We ran r²SCAN on CrNbGe (Pnma) and found that its electrons per atom (filled shells, Nb 4d) is 4.3, its band centre from the Fermi level (filled shells, Nb 4d) is -2.49 eV, its electrons per atom (filled shells, Cr 3d) is 5.0, its band centre from the Fermi level (filled shells, Cr 3d) is -2.26 eV, its electrons per atom (filled shells, Ge 4s) is 1.3 and its band centre from the Fermi level (filled shells, Ge 4s) is -9.83 eV.
We ran r2SCAN+rVV10 on C15H16INO (P-1) and found that its electrons per atom (filled shells, C 2p) is 2.8, its band centre from the valence band top (filled shells, C 2p) is -5.44 eV, its electrons per atom (filled shells, H 1s) is 0.7, its band centre from the valence band top (filled shells, H 1s) is -6.10 eV, its electrons per atom (filled shells, O 2p) is 4.1 and its band centre from the valence band top (filled shells, O 2p) is -4.96 eV.
When In4CuLa (Cmcm) is calculated with r²SCAN, the electrons per atom (filled shells, La 5d) is 2.3, the band centre from the Fermi level (filled shells, La 5d) is -2.30 eV, the electrons per atom (filled shells, La 4f) is 0.2, the band centre from the Fermi level (filled shells, La 4f) is -1.23 eV, the electrons per atom (filled shells, Cu 3d) is 9.7 and the band centre from the Fermi level (filled shells, Cu 3d) is -3.60 eV.
When SnInAu2 (Pmmn) is calculated with r²SCAN, the electrons per atom (filled shells, Sn 5s) is 1.7, the band centre from the Fermi level (filled shells, Sn 5s) is -7.11 eV, the electrons per atom (filled shells, Sn 5p) is 2.6 and the band centre from the Fermi level (filled shells, Sn 5p) is -3.36 eV.
When VW2 (I4/mmm) is calculated with r²SCAN, the electrons per atom (filled shells, V 3d) is 3.9, the band centre from the Fermi level (filled shells, V 3d) is -1.71 eV, the electrons per atom (filled shells, W 5d) is 5.0 and the band centre from the Fermi level (filled shells, W 5d) is -2.48 eV.
We ran r²SCAN on ZnNi2Y2 (Immm) and found that its electrons per atom (filled shells, Y 4d) is 2.3, its band centre from the Fermi level (filled shells, Y 4d) is -2.17 eV, its electrons per atom (filled shells, Ni 3d) is 8.9, its band centre from the Fermi level (filled shells, Ni 3d) is -1.99 eV, its electrons per atom (filled shells, Zn 3d) is 9.9 and its band centre from the Fermi level (filled shells, Zn 3d) is -7.28 eV.
We ran r2SCAN+rVV10 on AgLa3O (Cmcm) and found that its electrons per atom (filled shells, O 2p) is 4.7 and its band centre from the Fermi level (filled shells, O 2p) is -5.02 eV.
We ran r²SCAN on PdRhCo3 (Cmcm) and found that its electrons per atom (filled shells, Co 3d) is 7.7, its band centre from the Fermi level (filled shells, Co 3d) is -2.86 eV, its electrons per atom (filled shells, Rh 4d) is 8.4, its band centre from the Fermi level (filled shells, Rh 4d) is -2.81 eV, its electrons per atom (filled shells, Pd 4d) is 9.3 and its band centre from the Fermi level (filled shells, Pd 4d) is -3.32 eV.
When Ti8CuSb2 (C2/m) is calculated with r²SCAN, the electrons per atom (filled shells, Ti 3d) is 3.0, the band centre from the Fermi level (filled shells, Ti 3d) is -1.34 eV, the electrons per atom (filled shells, Cu 3d) is 9.7, the band centre from the Fermi level (filled shells, Cu 3d) is -3.40 eV, the electrons per atom (filled shells, Sb 5s) is 1.5 and the band centre from the Fermi level (filled shells, Sb 5s) is -10.67 eV.
When La2Zn6Si3 (P-62m) is calculated with r²SCAN, the electrons per atom (filled shells, Si 3p) is 3.6 and the band centre from the Fermi level (filled shells, Si 3p) is -3.33 eV.
We ran r²SCAN on ordered MnAs0.5P0.5 (Pmma) and found that its electrons per atom (filled shells, P 3p) is 4.0 and its band centre from the Fermi level (filled shells, P 3p) is -3.80 eV.
When CrBaC (P4/nmm) is calculated with r2SCAN+rVV10, the electrons per atom (filled shells, Ba 5p) is 6.0, the band centre from the Fermi level (filled shells, Ba 5p) is -14.48 eV, the electrons per atom (filled shells, Cr 3d) is 5.0, the band centre from the Fermi level (filled shells, Cr 3d) is -2.55 eV, the electrons per atom (filled shells, C 2p) is 3.5 and the band centre from the Fermi level (filled shells, C 2p) is -3.60 eV.